First-principles data

formula & symmetry & system & theory & result \\
\hline
SrYIr$_4$ & #216 & Na dopant on a Sr site (NaSr), substitution level 1/4 & PBEsol & electronic DOS in a window of about ±0.4 eV centered on the Fermi energy 0.704 states/eV per atom \\
Ta$_2$WMo$_3$N$_4$ & #99 & - & HSE06 & electronic DOS in a window of about ±0.4 eV centered on the Fermi energy 0.224 states/eV per atom \\
ZrCoGe & #62 & - & r2SCAN & electronic DOS in a window of about ±0.4 eV centered on the Fermi energy 0.672 states/eV per atom \\
alpha-Cu$_3$V$_2$O$_8$ & - & Ta dopant on a vanadium site (Ta$_\text{V}$), substitution level 1/4 & PBEsol & electronic DOS in a window of about ±0.4 eV centered on the Fermi energy 0.246 states/eV per atom; spin polarisation near the Fermi level -23.20 %; total magnetization of the cell 3.923 μ_B; maximum local spin moment 0.588 μ_B \\
CsCl-type ScPd & - & Cd dopant on a Pd site (CdPd), substitution level 1/16 & r2SCAN & electronic DOS in a window of about ±0.4 eV centered on the Fermi energy 0.653 states/eV per atom \\
Y$_2$PtSi$_3$ & #191 & Ti dopant on an Y site (TiY) (next to 12 Si), substitution level 1/8 & PBEsol & electronic DOS in a window of about ±0.4 eV centered on the Fermi energy 0.354 states/eV per atom \\
Hf3ZnO & Cmcm & Ni substituting for Zn, 1 in 6 & r²SCAN+rVV10 & electronic DOS in a window of about ±0.4 eV centered on the Fermi energy 0.578 states/eV per atom \\
Ca$_2$Ni$_4$InSi$_3$ & #115 & neutral Ca vacancy (VCa), supercell size: 30 atoms & r2SCAN & electronic DOS in a window of about ±0.4 eV centered on the Fermi energy 0.562 states/eV per atom \\